Calculated properties

I substituted for one Ti atom 2.2 Å below the TiN(100) surface
functional: r2SCAN+rVV10 on rescaled rev-vdW-DF2 geometries
remark: the same calculation in rev-vdW-DF2 missed its lab check on pure metals; run without spin, though it may be magnetic; metastable, as the impurity lies over 1 eV lower away from the site
E_f(I_Ti) vs. HI(g) − 0.5 H2(g) and solid Ti: 12.91 eV
segregation energy E_seg with respect to the same type of site at a depth of 4.2 Å (negative if this site is favoured): 0.91 eV